Calculated properties

Formula & Symmetry & Functional & Result \\
\hline
Ca1 Ce1 Cu1 Se3 & Cmcm & r²SCAN+rVV10 & 5d orbital population per Ce atom (occupied states) 1.9; 4f orbital population per Ce atom (occupied states) 1.3; normalized first moment of the occupied Ce 4f projected density of states about the VBM -0.22 eV; 3d orbital population per Cu atom (occupied states) 9.7; normalized first moment of the occupied Cu 3d projected density of states about the VBM -2.69 eV; 4p orbital population per Se atom (occupied states) 4.9 \\
Ba2GaAl4Ge3 & P-4m2 & r2SCAN meta-GGA & 3p orbital population per Al atom (occupied states) 2.1; Al 3p-band center vs. E$_{F}$ (occupied states) -4.33 eV; 4s orbital population per Ge atom (occupied states) 1.4; Ge 4s-band center vs. E$_{F}$ (occupied states) -9.04 eV; 4p orbital population per Ge atom (occupied states) 3.2; Ge 4p-band center vs. E$_{F}$ (occupied states) -3.52 eV \\
Ag2 Al1 Mg1 Zn1 & P3m1 & r2SCAN meta-GGA & 4d orbital population per Ag atom (occupied states) 9.8; Ag 4d-band center vs. E$_{F}$ (occupied states) -5.68 eV; 3d orbital population per Zn atom (occupied states) 10; Zn 3d-band center vs. E$_{F}$ (occupied states) -7.41 eV; 3p orbital population per Al atom (occupied states) 3.0; Al 3p-band center vs. E$_{F}$ (occupied states) -2.71 eV \\
Ag1 Cr1 S4 Ti1 & P1 & r2SCAN meta-GGA & 3p orbital population per S atom (occupied states) 4.7; normalized first moment of the occupied S 3p projected density of states about the VBM -3.02 eV \\